First-principles data

formula	system	functional	remark	ΔETS with reactants at infinite separation as reference [eV]	reverse reaction barrier [eV]
low-cristobalite SiO₂(101) with 4.9 single silanol groups per square nanometre	reaction O-Y(MeCp)2* + O3 → O-Y(MeCp)(MeCpO3)* (oxidant's insertion; following O-H* + Y(MeCp)3 → O-Y(MeCp)2* + MeCpH; the grafted Y is bonded to one O and one OH of the surface), 1.63 nm² supercell	r²SCAN+rVV10	not checked against measurements; one determinant describes ozone poorly	-0.61	0.65